amorphous Al2O3 film surface with an areal OH density of 7.2/nm², tricarbonyl(cycloheptatriene)molybdenum adsorbed on a full inhibitor layer of acetic acid (bound by AcOH + OH* → C2H3O2* + H2O; 5.4 per nm²), less one molecule per cell,, 1.11 nm² cell, gas at 10 Pa by transition-state theory on optB88-vdW//r²SCAN+rVV10 (remark: not checked against measurements; one patch of a glass that a learned potential made; the reference layer relaxed to a lower form; the slab has a lower form; with estimated vibrations) => log10 of the equilibrium fractional coverage by the intact molecule at 250 °C, ignoring reactions -4.6
amorphous Si3N4 with 4.3 NH2 and 4.3 NH per nm², HfCl4 adsorbed on a full inhibitor layer of acetic acid (bound by AcOH + NH2* → C2H3O2* + NH3; 4.3 per nm²), 1.16 nm² cell, gas at 10 Pa by transition-state theory on rev-vdW-DF2//r²SCAN+rVV10 (remark: not checked against measurements; one patch of a glass that a learned potential made; the slab has a lower form; with estimated vibrations) => log10 of the equilibrium fractional coverage by the intact molecule at 250 °C, ignoring reactions 0.0
amorphous SiO2 film surface with an areal OH density of 4.1/nm², tetrakis(dimethylamido)hafnium adsorbed on a full inhibitor layer of butyl(dimethylamino)dimethylsilane (bound by SiMe2(nBu)(NMe2) + H* → SiC6H15* + C2H7N; 2.1 per nm²), 1.45 nm² cell, gas at 10 Pa by transition-state theory on optB88-vdW//r²SCAN+rVV10 (remark: not checked against measurements; one patch of a glass that a learned potential made; the slab has a lower form; with estimated vibrations) => log10 of the equilibrium fractional coverage by the intact molecule at 250 °C, ignoring reactions -4.8
clean (110) facet of W, Mo(CO)6 adsorbed on a full inhibitor layer of trimethylamine (bound by NMe3 → C3H8N* + ½ H2; 3.4 per nm²), 1.48 nm² cell, gas at 10 Pa by transition-state theory on r²SCAN+rVV10 (remark: not checked against measurements; with estimated vibrations) => log10 of the equilibrium fractional coverage by the intact molecule at 250 °C, ignoring reactions -8.6
clean (0001) facet of Ru, (cyclopentadienyl)tris(dimethylamido)hafnium adsorbed on a full inhibitor layer of HCOOH (bound by HCOOH → CHO2* + ½ H2; 7.6 per nm²), 1.57 nm² cell, gas at 10 Pa by transition-state theory on rev-vdW-DF2//r²SCAN+rVV10 (remark: not checked against measurements; with estimated vibrations) => log10 of the equilibrium fractional coverage by the intact molecule at 250 °C, ignoring reactions -7.3
F-terminated amorphous HfO2 (6.7 F nm⁻²), aniline adsorbed, 1.19 nm² cell, gas at 10 Pa by transition-state theory on optB88-vdW//r²SCAN+rVV10 (remark: not checked against measurements; includes a rearrangement of the surface; one patch of a glass that a learned potential made; the slab has a lower form) => log10 of the equilibrium fractional coverage by the intact molecule at 250 °C, ignoring reactions -0.3
clean TiN(100), RuO4 adsorbed on a full inhibitor layer of isopropanol (bound by iPrOH → C3H7O* + ½ H2; 5.0 per nm²), 1.78 nm² cell, gas at 10 Pa by transition-state theory on optB88-vdW//r²SCAN+rVV10 (remark: not checked against measurements; with estimated vibrations) => log10 of the equilibrium fractional coverage by the intact molecule at 250 °C, ignoring reactions 0.0
bare Co(0001), dicarbonyl(methylcyclopentadienyl)(nitrosyl)molybdenum adsorbed, 0.84 nm² cell, gas at 10 Pa by transition-state theory on optB88-vdW//r²SCAN+rVV10 (remark: not checked against measurements) => log10 of the equilibrium fractional coverage by the intact molecule at 250 °C, ignoring reactions 0.0